Computed values

Formula & Symmetry & Case & Theory & Remark & Isotropic ¹⁷⁷Hf hyperfine coupling a [MHz] & Axial ¹⁷⁷Hf hyperfine coupling b (A∥ = a + 2b) [MHz] \\
\hline
monoclinic HfO2 & P21/c & W on Hf's site next to interstitial O, charge +1, spin 1/2, about C1 symmetry, nucleus: Hf with 8 O at 2.02 to 2.48 Å, 2.17 Å from the atom with the most spin & HSE06 & this charge is never the stable one; the isotropic part lacks core polarization & -20.8 & -0.69 \\
HfZrO$_{4}$ (hafnium zirconate) & Pc & $\mathrm{Mn_{Hf}}$ center, polar orthorhombic phase, Hf and Zr in alternate (001) planes, charge -2, spin 5/2, about C1 symmetry, nucleus: Hf with 7 O at 2.05 to 2.28 Å, 3.69 Å from the atom with the most spin & HSE06 & hardly checked against measurements for such a metal; the isotropic part lacks core polarization & 0.71 & 0.09 \\
zircon-type hafnium(IV) silicate & - & $\mathrm{H_{i}}$-$\mathrm{Al_{Si}}$, charge +1, spin 1/2, about C1 symmetry, nucleus: Hf with 8 O at 2.05 to 2.31 Å, 2.2 Å from the atom with the most spin & r2SCAN on HSE06 geometries & the isotropic part lacks core polarization & -12.9 & -0.64 \\
quartz (silicon(IV) oxide) & P3$_{2}$21 & $\mathrm{Hf_{Si}}$-$\mathrm{Hf_{Si}}$, charge +1, spin 1/2, about C1 symmetry, nucleus: Hf with 6 O at 1.90 to 2.84 Å, part of the defect, 2.14 Å from the atom with the most spin & DD-PBE0 on HSE06 geometries & the isotropic part lacks core polarization & -30.6 & -0.44 \\